Calculated properties

## Sr2GaNbO6 (1 0 0) surface (I4/m), top layer half a plane of O, then half a plane of O and Sr2GaNbO2, from the bulk band edges
HSE06 results
E_vac − E_CBM: 2.66 eV

## Ag2HfTe3 (2 0 -1) surface (C2/m), top layer Te, then Te and HfTe, from the bulk band edges
r²SCAN+rVV10 results
E_vac − E_CBM: 4.36 eV

## orthorhombic SiSe2 (Ibam), (010) surface, ending in Se over Si, from the bulk band edges
HSE06 results
E_vac − E_CBM: 3.61 eV

## monoclinic sodium carbonate (1 1 0) surface, top layer half a plane of Na, then O, from the bulk band edges
r2SCAN results
E_vac − E_CBM: -0.41 eV